Computed values

Calculations on ordered Ta$_2$Ge$_{0.5}$Si$_{0.5}$ [No. 124] with r2SCAN+SOC (remark: doubtful: it includes the strain energy of another functional's geometry) yield a formation energy per atom of -0.5 eV/atom.

Calculations on Zr$_3$Ti$_3$GaBi$_2$ [No. 189] with DFT (PBEsol) yield a formation energy per atom of -0.5 eV/atom.

With DFT (r2SCAN), we obtain for Al5InGa2Sb4As4 [P1] a formation energy per atom of -0.2 eV/atom.

With hybrid DFT (HSE06), we obtain for ZrNb3Al2C2 [P3m1] (remark: doubtful: it includes the strain energy of another functional's geometry) a formation energy per atom of -0.7 eV/atom.

With hybrid DFT (HSE06), we obtain for AgAlSTe [No. 9] a formation energy per atom of -0.7 eV/atom.

Calculations on Cs$_2$K$_2$Ta$_3$BiO$_{12}$ [No. 69] with OFR2 (remark: doubtful: it includes the strain energy of another functional's geometry) yield a formation energy per atom of -2.3 eV/atom.

With r2SCAN+rVV10, we obtain for YTaIr2Sb2 [Pmn21] (remark: doubtful: it includes the strain energy of another functional's geometry) a formation energy per atom of -0.9 eV/atom.

With DFT (LDA), we obtain for Pd$_4$AuSnAs$_2$ [No. 71] (remark: doubtful: it includes the strain energy of another functional's geometry) a formation energy per atom of -0.3 eV/atom.